DFT results

r²SCAN+rVV10//rev-vdW-DF2 gives the reaction MoF5(g) + 5/8 Si2Cl6(g) + 15/8 H2(g) → Mo(s) + 5/4 SiF4(g) + 15/4 HCl(g) (remark: this method missed its lab check, putting depositions too far uphill) an electronic reaction energy of -2.99 eV, a reaction free energy with each gas at 1 bar (200 °C) of -3.78 eV, a reaction free energy with each gas at 1 bar (300 °C) of -3.94 eV and a reaction free energy with each gas at 1 bar (400 °C) of -4.10 eV.
rev-vdW-DF2 predicts that the reaction Ru(PhEt)(chd)(g) + 22 O3(g) → Ru(s) + C6H6(g) + 8 CO2(g) + 22 O2(g) + 6 H2O(g) (PhEt: ethylbenzene, chd: 1,3-cyclohexadiene) (remark: this method missed its lab check, putting depositions too far uphill) has an electronic reaction energy of -74.85 eV, a reaction free energy with each gas at 1 bar (200 °C) of -84.32 eV, a reaction free energy with each gas at 1 bar (300 °C) of -86.36 eV and a reaction free energy with each gas at 1 bar (400 °C) of -88.35 eV.